We ran GGA-PBEsol on PbGe3 (No. 122) and found that its average volume per atom is 26.8 Å3/atom.